Simulation summary

* CuAu-type NbIr, +1.6% biaxial strain in the (110) plane: r²SCAN strain normal to the (110) plane -2.171 %
* CaAlGa3O7 [P1, #1]: r2SCAN+D3(BJ)-ATM (remark: doubtful) hole mass (harmonic mean over directions) 1.819 m_e
* BeCd3Te3S [Cm], on the lattice of BeZn3Te3S: r²SCAN mean distance to the nearest neighbour 2.302 Å, mean distance from the Cd site to its 4 nearest neighbours 2.637 Å
* RhF3 (rhodium trifluoride) [R-3c, #167]: RPA@r2SCAN energy of formation -1.6 eV/atom; vs measured: formation enthalpy -143.6 kcal/mol (298 K)
* AuAg2 [C2/m, #12]: r²SCAN density of states within about 0.2 eV of the Fermi level 0.244 states/eV per atom
* B1 magnesium selenide, +3.6% uniaxial strain along [001]: r²SCAN static permittivity 24
* AgHg2BSe4 [I-4]: TASK theoretical smallest direct gap 0.435 eV
* Al5P4Sb [Imm2], on the lattice of Ga5P4Sb: r²SCAN lowest optical phonon at the zone centre (negative if imaginary) 74.79 cm⁻¹